First-principles data

crystal & symmetry & case & theory & result \\
\hline
Sr₃U₂N₆ & C2/m & - & HSE06 & theoretical energy band gap 2.56 eV \\
Nb2CuZn2Al & Cmcm & - & r2SCAN & ρ 7.71 g/cc; E_hull (compound itself excluded from the hull) 7 meV per atom; cohesion energy 4.18 eV/atom; electronic DOS g(E_F) 0.32 per eV per atom \\
HgZnSe2 & I-42d & - & r²SCAN+rVV10 & magnetization M 0.00 μB per atom \\
Mg₇Br₁₂ & R3̄ & - & r²SCAN+rVV10 & ρ 3.76 g/cc; cohesion energy 3.08 eV/atom \\
Ti4Co7Si4 & P42/nmc & - & r2SCAN & minimum anti-site pair energy 2.51 eV \\
Sr₃Ca₃CuNi₄O₁₅ & P1 & - & r2SCAN & formation enthalpy -2.03 eV/atom \\
MgHfO₃ & R3c & - & r2SCAN & ρ 7.33 g/cc; E_hull (compound itself excluded from the hull) 32 meV per atom; cohesion energy 6.76 eV/atom \\
NbCoAl & P4122 & - & r2SCAN & ρ 6.99 g/cc; E_hull (compound itself excluded from the hull) 73 meV per atom; cohesion energy 5.30 eV/atom; electronic DOS g(E_F) 0.65 per eV per atom \\
MoIn₂₆P₂₇ & F4̄3m & - & r²SCAN+rVV10 & ρ 4.76 g/cc; E_hull (compound itself excluded from the hull) 53 meV per atom; cohesion energy 3.47 eV/atom \\
CdAs₄ & P2₁/c & - & r2SCAN & bulk modulus K 51 GPa \\
ZrIr(131) surface & Cmcm & - & r2SCAN & work function φ 4.08 eV \\
Na3RhAu2Sn3 & P-62m & (11-20) surface & r2SCAN & surface energy 0.65 J/m2 \\
BaHgS₂ & Pa3̄ & - & r²SCAN+rVV10 & magnetization M 0.00 μB per atom \\
KNdS₂ & R3̄m & - & r²SCAN+rVV10 & formation enthalpy -2.15 eV/atom \\
HfTiV2Si2 & Pmma & - & r2SCAN & formation enthalpy -0.73 eV/atom \\
Ir₆ZnGa₅(100) surface & Immm & - & RPBE & hydrogen adsorption energy calculated with the RPBE functional -0.53 eV; adsorption energy of OH calculated with the RPBE functional 0.34 eV; RPBE-calculated ΔE_ads(H) − ΔE_ads(OH) -0.87 eV \\